First-principles data

As measured, BaSnO3 (Pm-3m) has an electron mass of 0.4 m_e (film, 298 K, La-doped, epitaxial on (001) SrTiO3, from thermopower vs carrier density). DFT-r2SCAN predicts that BaSnO3 (barium stannate) (R-3) (under an applied pressure of 10 GPa) has an electron band mass of 0.38 m_0.
DFT-r2SCAN gives BaSrBi4O12 (C2/m) (+1.6% biaxial strain in the (001) plane, other dimensions held) an E_strained − E_unstrained of 3.981 meV per atom and a mean in-plane stress (negative in compression) of 2.662 GPa.
DFT-HSE06 gives Ag1 Au1 La6 O12 (C2/m) (-1.5% isotropic strain within the (001) plane) a lattice parameter a of 7.797 Å, a cell parameter along the b axis of 11.30 Å, a unit cell dimension c of 7.286 Å, a crystal density of 7.253 g/cm³, an average nearest-neighbour interatomic distance of 2.163 Å and a shortest Ag nearest-neighbour distance of 1.981 Å.
DFT (LDA) predicts that Co4 Ni1 Rh1 (P-6m2) has an enthalpy of formation of 0.06 eV/atom.
DFT-r2SCAN gives Cr1 Ga1 Ir1 Ru1 (R3m) an enthalpy of formation of -0.39 eV/atom.
DFT-HSE06 gives Mn4 Ta1 Ti3 (Pmmm) an electronic density of states near the Fermi level (within about 0.4 eV) of 0.908 states/eV per atom.
DFT (LDA) gives Fe1 H6 Li1 Na2 (P-3m1) (↑↑↓ spin order) (remark: doubtful: the smearing may have much effect on the result) a relative energy ΔE (FM start = 0) of 0.917 meV per Fe atom.
DFT-PBEsol gives Cd4 S1 Se3 (P4/mmm) a theoretical electronic band gap of 0.00 eV.
DFT-r2SCAN gives tetragonal SrSnO3 (I4/mcm) an electron band mass of 0.30 m_0.
DFT-PBEsol gives As2 Ga2 In1 P1 (P3m1) an enthalpy of formation of -0.27 eV/atom.
DFT (LDA) predicts that B2 iron monoaluminide (biaxially strained by +1.6% in the (111) plane, cell otherwise fixed) has a net magnetic moment μ of 0.32 μ_B/atom.
SevenNet-l3i5 (machine-learned potential) gives Ga2 S2 Te1 (I41md) (+0.5% uniaxial deformation along [100]) an E_strained − E_unstrained of 0.085 meV per atom and a σ (uniaxial, tension positive) of 0.197 GPa.
MS2 predicts that La1 Nb1 O6 Zr1 (P-31c) (remark: doubtful) has a harmonic mean of the directional hole effective masses of 1.875 m_0.
r²SCAN+rVV10 predicts that Rb2CoF6 (Fm-3m) (-3.6% uniaxial strain along [001]) has a theoretical electronic band gap of 0.85 eV.
DFT-r2SCAN predicts that Cd1 O4 U1 (R-3m) (+1.5% isotropic strain within the (0001) plane) has a harmonic mean of the directional hole effective masses of 1.651 m_0, an E_strained − E_unstrained of 3.549 meV per atom and a mean in-plane stress (negative in compression) of 2.891 GPa.
DFT-HSE06 predicts that B1 Ga1 K2 Se4 (Ama2) (remark: doubtful: it includes the strain energy of another functional's geometry) has an enthalpy of formation of -0.81 eV/atom.